Simulation summary

PET-OMat-S (machine-learned potential) gives In$_{5}$SbAs$_{4}$ (I4/mmm, tetragonal) a lowest q = 0 optical phonon frequency ν$_{opt}$ (minus sign if imaginary) of -36.13 cm^-1.
r2SCAN+D3(BJ) gives cinnabar (mercuric sulfide) (+3% shear strain between [1-100] and [11-20]) an electron band mass of 0.59 m₀. When unstrained HgS (zinc blende, F-43m) is measured, the electron mass is 0.05 m_e.
PET-OMat-S (machine-learned potential) predicts that LaYCo$_{2}$CSi$_{2}$ (Cm, monoclinic) has a mean atomic volume of 16.4 Å³/atom.
DFT-PBEsol predicts that V$_{3}$Cr$_{3}$Ge$_{2}$ (R32, rhombohedral) (+1.6% biaxial strain in the (0001) plane) has a mean atomic volume of 12.5 Å³/atom.
LDA+U gives KLuTe$_{4}$ (P4/nbm, tetragonal) a calculated bandgap of 0.00 eV.
rVV10 gives C$_{5}$H$_{6}$O$_{2}$ (P2$_{1}$/c, monoclinic) (at 4.5 GPa) a calculated bandgap of 2.43 eV.
PET-OMAD-S (machine-learned potential) gives AgScInAl (Pmmm) a mean atomic volume of 18.9 Å³/atom.
DFT-PBEsol predicts that Na$_{2}$Nb$_{2}$Se$_{3}$O (P3m1, trigonal) has a G$_{H}$ of 26.09 GPa, a polycrystalline Young's modulus (Hill) of 70.52 GPa, an elastic stiffness constant C$_{11}$ of 173.4 GPa, an elastic stiffness constant C$_{12}$ of 40.97 GPa and an elastic stiffness constant C$_{13}$ of 35.59 GPa.